DFT results

[r2SCAN molecular dynamics] clean monoclinic HfO2(-111) surface, one impact of a neutral 15 eV Ar atom, incident along the normal, aimed at a point 0.1 Å from the middle of the widest gap between the top atoms, on a line that passes 0.30 Å from O 2.0 Å below the top and 1.78 Å from Hf 1.5 Å below the top, slab at 0 K, depths below the host's highest atom, negative above it (remark: one trajectory, not a mean): E_k(projectile) at t = 50.9 fs = 0.56 eV, E_k(projectile) at t = 69.4 fs = 4.79 eV, E_k(projectile) at t = 82 fs = 6.43 eV, E_k(projectile) at t = 93.4 fs = 7.17 eV, E_k(projectile) at t = 104.3 fs = 7.42 eV, E_k(projectile) at t = 115.1 fs = 7.46 eV
[r2SCAN molecular dynamics] restructured a-Si3N4 with NH2 and NH, one impact of a neutral 50 eV Ar atom, normally incident, aimed 1.12 Å from N at depth 4.2 Å and 0.41 Å from Si at depth 5.2 Å, substrate temperature 0 K, depths relative to the highest substrate atom, negative above it (remark: one trajectory, not a mean; a learned potential made the glass): E_k(projectile) at t = 380.1 fs = 2.76 eV
[r2SCAN molecular dynamics] clean Pt(111), one impact of a neutral 14.3 eV Xe atom, projectile launched 45° from the normal, aimed to miss one top-layer platinum atom by 1.17 Å and another by 1.94 Å, 0 K substrate, depths taken from the highest host atom, negative above it (remark: one trajectory, not a mean): E_k(projectile) at t = 1.3 fs = 14.37 eV, E_k(projectile) at t = 16.5 fs = 14.40 eV, E_k(projectile) at t = 30.6 fs = 14.40 eV, E_k(projectile) at t = 44.8 fs = 14.22 eV, E_k(projectile) at t = 59.1 fs = 13.65 eV, E_k(projectile) at t = 74 fs = 11.13 eV
[r2SCAN molecular dynamics] (0001) face of graphite, one impact of a neutral 14 eV Ar atom, projectile launched 45° from the normal, aimed to miss one top-layer carbon atom by 1.90 Å and another by 1.47 Å, 0 K substrate, depths taken from the highest host atom, negative above it (remark: one trajectory, not a mean): E_k(projectile) at t = 46.1 fs = 5.79 eV, E_k(projectile) at t = 58.3 fs = 6.13 eV, E_k(projectile) at t = 70.2 fs = 6.26 eV, E_k(projectile) at t = 82 fs = 6.31 eV, E_k(projectile) at t = 93.7 fs = 6.34 eV, E_k(projectile) at t = 105.5 fs = 6.34 eV